{"formula": "Ta4VMo3", "sg": "Pmmm, No. 47", "xc": "r²SCAN", "mean Bader basin volume (Ta) [Å³]": 16.4, "mean Bader basin volume (V) [Å³]": 12.7, "mean Bader basin volume (Mo) [Å³]": 18.1}
{"formula": "CaIrPtGe2", "sg": "P4/nmm, No. 129", "xc": "r²SCAN", "mean Bader basin volume (Ca) [Å³]": 13.2, "mean Bader basin volume (Ir) [Å³]": 21.9, "mean Bader basin volume (Pt) [Å³]": 25.2, "mean Bader basin volume (Ge) [Å³]": 15.5}
{"formula": "CaLaPd2", "sg": "P4/mmm", "xc": "r²SCAN", "mean Bader basin volume (Ca) [Å³]": 14.2, "mean Bader basin volume (La) [Å³]": 21.5, "mean Bader basin volume (Pd) [Å³]": 28.7}
{"formula": "elpasolite Cs2NaScF6", "sg": "Fm-3m", "xc": "r²SCAN", "mean Bader basin volume (Cs) [Å³]": 31.3, "mean Bader basin volume (Na) [Å³]": 8.6, "mean Bader basin volume (Sc) [Å³]": 8.1, "mean Bader basin volume (F) [Å³]": 15.4}
{"formula": "Ta8Co", "sg": "I4/mmm", "xc": "r²SCAN", "mean Bader basin volume (Ta) [Å³]": 17.4, "mean Bader basin volume (Co) [Å³]": 15.8}
{"formula": "C5H8N10", "sg": "P21, No. 4", "xc": "r2SCAN+rVV10", "mean Bader basin volume (C) [Å³]": 8.2, "mean Bader basin volume (H) [Å³]": 3.3, "mean Bader basin volume (N) [Å³]": 15.5}
{"formula": "SrCa3Mn3TiO12", "sg": "Amm2, No. 38", "xc": "r2SCAN+U", "mean Bader basin volume (Sr) [Å³]": 14.7, "mean Bader basin volume (Ca) [Å³]": 11.6, "mean Bader basin volume (Mn) [Å³]": 6.3, "mean Bader basin volume (Ti) [Å³]": 6.3, "mean Bader basin volume (O) [Å³]": 11.7}
{"formula": "NbRu2Zn", "sg": "P4/mmm, No. 123", "xc": "r²SCAN", "mean Bader basin volume (Nb) [Å³]": 12.3, "mean Bader basin volume (Ru) [Å³]": 17.2, "mean Bader basin volume (Zn) [Å³]": 11.4}
{"formula": "LaMg8Al4", "sg": "I4/mmm, No. 139", "xc": "r²SCAN", "mean Bader basin volume (La) [Å³]": 28.0, "mean Bader basin volume (Mg) [Å³]": 9.7, "mean Bader basin volume (Al) [Å³]": 41.2}
{"formula": "Sr(NH2)2", "sg": "I41/amd, No. 141", "xc": "r²SCAN", "mean Bader basin volume (Sr) [Å³]": 18.3, "mean Bader basin volume (N) [Å³]": 20.2, "mean Bader basin volume (H) [Å³]": 5.6}
{"formula": "CaYSi2", "sg": "Cmcm, No. 63", "xc": "r²SCAN", "mean Bader basin volume (Ca) [Å³]": 15.5, "mean Bader basin volume (Y) [Å³]": 19.0, "mean Bader basin volume (Si) [Å³]": 28.9}
{"formula": "CaGa2O4", "sg": "Ama2, No. 40", "xc": "r²SCAN", "mean Bader basin volume (Ca) [Å³]": 13.2, "mean Bader basin volume (Ga) [Å³]": 9.0, "mean Bader basin volume (O) [Å³]": 16.1}
{"formula": "Bi2CuF12", "sg": "P-1", "xc": "r2SCAN+U+rVV10", "mean Bader basin volume (Bi) [Å³]": 11.8, "mean Bader basin volume (Cu) [Å³]": 8.6, "mean Bader basin volume (F) [Å³]": 13.9}
{"formula": "Ba3RhZn2", "sg": "Pnma, No. 62", "xc": "r²SCAN", "mean Bader basin volume (Ba) [Å³]": 35.0, "mean Bader basin volume (Rh) [Å³]": 30.4, "mean Bader basin volume (Zn) [Å³]": 35.2}
{"formula": "C11H9BrN2O2", "sg": "P-1, No. 2", "xc": "r2SCAN+rVV10", "mean Bader basin volume (C) [Å³]": 9.5, "mean Bader basin volume (H) [Å³]": 5.3, "mean Bader basin volume (O) [Å³]": 16.0, "mean Bader basin volume (N) [Å³]": 16.3, "mean Bader basin volume (Br) [Å³]": 36.5}
{"formula": "Ca3AgO4", "sg": "Pm-3m, No. 221", "xc": "r²SCAN", "mean Bader basin volume (Ag) [Å³]": 16.1, "mean Bader basin volume (Ca) [Å³]": 11.3, "mean Bader basin volume (O) [Å³]": 14.2}
{"formula": "Ca2CrReO6", "sg": "P21/c", "xc": "r2SCAN+U", "mean Bader basin volume (Ca) [Å³]": 11.2, "mean Bader basin volume (Cr) [Å³]": 7.5, "mean Bader basin volume (Re) [Å³]": 10.1, "mean Bader basin volume (O) [Å³]": 12.0}
{"formula": "CaY3Si8", "sg": "P-4m2, No. 115", "xc": "r²SCAN", "mean Bader basin volume (Ca) [Å³]": 13.5, "mean Bader basin volume (Y) [Å³]": 16.2, "mean Bader basin volume (Si) [Å³]": 21.7}
{"formula": "C6H18Cl2O6P2Pd", "sg": "Cc, No. 9", "xc": "r2SCAN+rVV10", "mean Bader basin volume (Pd) [Å³]": 21.0, "mean Bader basin volume (H) [Å³]": 6.4, "mean Bader basin volume (C) [Å³]": 9.4, "mean Bader basin volume (P) [Å³]": 6.9, "mean Bader basin volume (O) [Å³]": 14.2, "mean Bader basin volume (Cl) [Å³]": 30.9}
{"formula": "Sr2Ir2ZnGa", "sg": "Ibam, No. 72", "xc": "r²SCAN", "mean Bader basin volume (Sr) [Å³]": 20.2, "mean Bader basin volume (Ir) [Å³]": 32.9, "mean Bader basin volume (Zn) [Å³]": 14.2, "mean Bader basin volume (Ga) [Å³]": 13.9}
{"formula": "Ca2BiSbO6", "sg": "P21/m, No. 11", "xc": "r²SCAN", "mean Bader basin volume (Ca) [Å³]": 12.1, "mean Bader basin volume (Bi) [Å³]": 17.1, "mean Bader basin volume (Sb) [Å³]": 9.6, "mean Bader basin volume (O) [Å³]": 14.4}
{"formula": "Zr3GeTe3", "sg": "I4132", "xc": "r2SCAN+rVV10", "mean Bader basin volume (Zr) [Å³]": 15.3, "mean Bader basin volume (Ge) [Å³]": 26.9, "mean Bader basin volume (Te) [Å³]": 35.6}
{"formula": "Sb2AsSe2", "sg": "C2/m", "xc": "r2SCAN+rVV10", "mean Bader basin volume (Sb) [Å³]": 25.1, "mean Bader basin volume (As) [Å³]": 25.6, "mean Bader basin volume (Se) [Å³]": 28.6}
{"formula": "Mn3CrTe4", "sg": "P-3m1", "xc": "r²SCAN", "mean Bader basin volume (Mn) [Å³]": 13.6, "mean Bader basin volume (Cr) [Å³]": 13.3, "mean Bader basin volume (Te) [Å³]": 34.5}